Relaxed structures from a DFT study of the reaction O-SiH2(NEt2)* + OH → O-SiH(NEt2)(OH)* + H (ligand's substitution by a radical; following O-H* + SiH2(NEt2)2 → O-SiH2(NEt2)* + HNEt2; the grafted Si is bonded to one O of the surface) on α-cristobalite SiO2(101) with 4.9 single silanols per nm²

They can include metastable forms and reference structures, such as a clean host or a free molecule. Learned potentials proposed many of the starting structures, and made any amorphous part.

A slab (C4H27NO65Si33), relaxed in r2SCAN+rVV10 with the first 40 atoms held:
130
Lattice="12.8567 0 0 -2.0524 12.6918 0 0 0 25" pbc="T T F"
H 7.08 2.814 6
H 3.353 5.987 6
H -0.375 9.16 6
H 8.755 12.333 6
H 1.73 0.184 6.474
H 10.859 3.357 6.474
H 7.132 6.53 6.474
H 3.405 9.703 6.474
O 5.86 1.102 7.332
O 2.133 4.275 7.332
O 11.262 7.448 7.332
O 7.535 10.621 7.332
Si 6.589 2.542 7.355
Si 2.862 5.715 7.355
Si -0.866 8.888 7.355
Si 8.264 12.061 7.355
Si 2.254 0.294 7.843
O 9.266 0.518 7.774
Si 11.383 3.467 7.843
O 5.539 3.691 7.774
Si 7.656 6.64 7.843
O 1.812 6.864 7.774
Si 3.929 9.813 7.843
O 10.942 10.037 7.774
O 0 2.816 7.898
O 9.129 5.989 7.898
O 5.402 9.162 7.898
O 1.675 12.335 7.898
Si 5.232 0.017 8.345
O 2.383 1.84 8.29
Si 1.505 3.19 8.345
O 11.512 5.013 8.29
Si 10.634 6.363 8.345
O 7.785 8.186 8.29
Si 6.907 9.536 8.345
O 4.058 11.358 8.29
O 7.806 2.577 8.414
O 4.078 5.75 8.414
O 0.351 8.923 8.414
O 9.48 12.096 8.414
Si 9.107 1.72 8.848
Si 10.774 11.238 8.848
O 10.408 2.677 8.864
Si 5.378 4.89 8.852
O 6.679 5.848 8.864
Si 1.65 8.066 8.859
O 2.954 9.019 8.864
O -0.773 12.187 8.867
O 5.274 0.659 9.817
O 1.549 3.807 9.839
O 10.674 7.011 9.819
O 6.888 10.171 9.835
O 8.932 1.14 10.344
O 5.202 4.29 10.343
O 10.516 10.675 10.338
O 1.459 7.522 10.37
O 0.131 2.105 11.243
O 9.226 5.328 11.208
O 1.817 11.651 11.245
Si 4.626 0.391 11.261
Si 0.907 3.527 11.288
Si 10.015 6.741 11.26
O 5.522 8.508 11.33
Si 6.291 9.932 11.316
O 3.582 1.579 11.589
O -0.115 4.726 11.642
O 8.995 7.935 11.617
O 5.283 11.124 11.732
Si 11.082 10.821 11.845
Si 9.447 1.359 11.862
Si 5.7 4.492 11.871
Si 1.947 7.692 11.91
O -0.299 10.184 11.911
O 10.905 0.711 12.093
O 7.179 3.888 12.109
O 3.421 7.072 12.107
O 9.59 2.926 12.226
O 5.796 6.054 12.243
Si 8.723 4.283 12.345
Si 1.2 10.616 12.338
O -1.624 12.374 12.286
O 5.797 0.454 12.366
Si 12.451 1.065 12.37
O 2.052 3.511 12.436
O 11.18 6.732 12.38
Si 4.963 7.43 12.41
O 2.045 9.243 12.362
O 7.503 9.962 12.386
O 8.389 0.629 12.835
Si 3.403 2.68 12.767
O 4.673 3.683 12.83
Si -0.359 5.874 12.759
O 0.911 6.869 12.846
Si 8.789 9.064 12.762
O 10.089 10.026 12.843
Si 5.067 12.32 12.8
O -0.218 1.744 13.842
O 8.935 4.961 13.815
O 1.276 11.286 13.813
O 5.107 8.004 13.916
H 0.985 12.199 13.922
H 9.843 4.938 14.15
H 0.657 1.663 14.238
O 3.155 1.924 14.184
O -0.729 5.178 14.187
H 5.992 8.218 14.234
O 8.44 8.356 14.184
H 8.744 7.452 14.314
O 4.827 11.751 14.287
H -0.34 4.317 14.368
H 3.936 1.594 14.677
H 3.451 9.807 15.013
O 5.446 1.042 15.465
H 5.952 1.861 15.504
Si 4.333 12.372 15.713
H 1.741 8.327 15.87
H 1.11 9.976 15.97
C 3.263 9.824 16.085
H 7.559 0.207 16.45
C 1.865 9.294 16.362
H 4.003 9.15 16.537
N 3.468 11.199 16.551
H 1.683 9.145 17.429
C 3.146 11.48 17.948
H 2.075 11.324 18.119
H 3.322 12.546 18.129
H 3.756 9.594 18.84
H 5.026 10.821 18.795
C 3.957 10.661 18.945
H 3.704 10.948 19.967
